Computed values

Q: What does r²SCAN give for the 96 O atoms in amorphous InGaZnO4 (cooled at 270 K/ps) (defect-free, quenched sample 2) (remark: not checked against measurements; a learned potential made the glass)?
A: The mean O 1s core-level binding-energy shift for the 12 sites with 1 In, 1 Ga and 2 Zn nearest neighbors (initial state, relative to the mean of all O sites) is 0.27 eV and the mean initial-state ΔEB(O 1s) for the 3 sites with 1 In + 2 Zn coordination (zero at the mean of all O sites) is -0.40 eV.